Simulation summary

AuCaSi3 [I4mm]
functional: PBEsol
density of states within about 0.2 eV of the Fermi energy: 0.267 states/eV per atom
isotropically averaged Drude plasma energy: 5.450 eV
ω_p (basal plane): 6.325 eV
direction-averaged ρλ: 15.42 10⁻¹⁶ Ω m²
in-plane ρ_0 × λ (⊥ c): 11.77 10⁻¹⁶ Ω m²

YPdRhGe2 [I-4m2]
functional: PBEsol
density of states within about 0.2 eV of the Fermi energy: 0.656 states/eV per atom
G_H: 48.35 GPa
isotropic Young's modulus in the Voigt–Reuss–Hill (VRH) scheme: 129.7 GPa
C11: 183.0 GPa
C12: 84.76 GPa
C13: 124.3 GPa

CaLaYAg [P4mm]
functional: r2SCAN
density of states within about 0.2 eV of the Fermi energy: 1.243 states/eV per atom
isotropically averaged Drude plasma energy: 2.707 eV
ω_p (basal plane): 3.250 eV
intraband plasma energy for polarisation parallel to the c axis: 0.926 eV
direction-averaged ρλ: 24.27 10⁻¹⁶ Ω m²
in-plane ρ_0 × λ (⊥ c): 17.19 10⁻¹⁶ Ω m²

SiTiZr [I4/mmm]
functional: PBEsol
density of states within about 0.2 eV of the Fermi energy: 0.882 states/eV per atom
G_H: 69.70 GPa
isotropic Young's modulus in the Voigt–Reuss–Hill (VRH) scheme: 179.6 GPa
C11: 187.8 GPa
C12: 142.3 GPa
C13: 78.00 GPa

ZrNbAl [P63/mmc]
functional: SCAN
density of states within about 0.2 eV of the Fermi energy: 0.418 states/eV per atom

AlNi2 [P-62m]
functional: HISS
density of states within about 0.2 eV of the Fermi energy: 0.359 states/eV per atom

Ga2Na5 [R-3m]
functional: BEEF-vdW
density of states within about 0.2 eV of the Fermi energy: 0.527 states/eV per atom

Ru5TiSi4 [P4/mmm]
functional: WC
density of states within about 0.2 eV of the Fermi energy: 0.237 states/eV per atom

Al3NiW2 [R-3m], -4.5% axial strain in the [0001] direction
functional: r2SCAN
density of states within about 0.2 eV of the Fermi energy: 0.366 states/eV per atom
energy relative to the unstrained structure: 40.76 meV atom⁻¹
longitudinal stress in uniaxial tension (+) or compression (−): -21.76 GPa

Pd2V3 [I4/mmm], in the V3Au2 lattice
functional: PBEsol
density of states within about 0.2 eV of the Fermi energy: 0.943 states/eV per atom

eta-AuSn4 [Ccce], biaxial ε_∥ = -1.6%, (010) plane
functional: r2SCAN+SOC
density of states within about 0.2 eV of the Fermi energy: 0.406 states/eV per atom
direction-averaged in-plane stress σ_ip (positive for tension): -1.716 GPa

ZnTaN2 [I41/amd], on the lattice of MgTaN2
functional: r2SCAN+SOC
density of states within about 0.2 eV of the Fermi energy: 0.213 states/eV per atom

CNbTi [R3m]
functional: HSE06
density of states within about 0.2 eV of the Fermi energy: 0.522 states/eV per atom
avg. Fermi velocity v_F: 4.675 10⁵ m/s

HfMoN2 [Pmma]
functional: r2SCAN
density of states within about 0.2 eV of the Fermi energy: 0.239 states/eV per atom

Pt3SbZn2 [P-3m1]
functional: r2SCAN+SOC
density of states within about 0.2 eV of the Fermi energy: 0.291 states/eV per atom

CsH2Pt [Cmcm]
functional: OFR2
remark: doubtful: the k-mesh, or the interpolation on it, may be too coarse
density of states within about 0.2 eV of the Fermi energy: 0.097 states/eV per atom

CuGeP2 [I-42d], biaxial ε_∥ = +1%, (001) plane
functional: TASK
density of states within about 0.2 eV of the Fermi energy: 0.482 states/eV per atom

FePd2Rh [I-4m2], under an applied pressure of 4 GPa
functional: r2SCAN+rVV10
density of states within about 0.2 eV of the Fermi energy: 0.913 states/eV per atom
avg. Fermi velocity v_F: 2.971 10⁵ m/s
electron spin polarization in an energy window around E_F: -34.18 %
largest local spin magnetic moment μ_spin: 3.409 μ_B

hexagonal close-packed lutecium, biaxial ε_∥ = +3%, (11-20) plane
functional: MS2
density of states within about 0.2 eV of the Fermi energy: 1.729 states/eV per atom
avg. Fermi velocity v_F: 2.845 10⁵ m/s
energy relative to the unstrained structure: 20.33 meV atom⁻¹
direction-averaged in-plane stress σ_ip (positive for tension): 4.050 GPa

AgNTi2Zr [P4/mmm], +1% axial strain in the [110] direction
functional: PBEsol
density of states within about 0.2 eV of the Fermi energy: 0.865 states/eV per atom
energy relative to the unstrained structure: 1.009 meV atom⁻¹
longitudinal stress in uniaxial tension (+) or compression (−): 2.236 GPa

CoGaPtTi [I-4m2]
functional: HSE06
density of states within about 0.2 eV of the Fermi energy: 0.087 states/eV per atom
G_H: 98.69 GPa
isotropic Young's modulus in the Voigt–Reuss–Hill (VRH) scheme: 256.0 GPa
C11: 290.2 GPa
C12: 168.8 GPa
C13: 156.6 GPa

Ga2InMn2 [Cmmm]
functional: HSE06
remark: not the ground state; doubtful: it relaxed to a cell whose proportions differ from the given one's by over 8%
density of states within about 0.2 eV of the Fermi energy: 0.362 states/eV per atom
electron spin polarization in an energy window around E_F: -13.46 %
largest local spin magnetic moment μ_spin: 4.341 μ_B

LaPd2Al [R-3m]
functional: r2SCAN
density of states within about 0.2 eV of the Fermi energy: 0.523 states/eV per atom
avg. Fermi velocity v_F: 5.475 10⁵ m/s
isotropically averaged Drude plasma energy: 5.240 eV
ω_p (basal plane): 5.829 eV
intraband plasma energy for polarisation parallel to the c axis: 3.796 eV
direction-averaged ρλ: 12.24 10⁻¹⁶ Ω m²

Hg2O3Sr [Immm]
functional: HSE06
density of states within about 0.2 eV of the Fermi energy: 0.111 states/eV per atom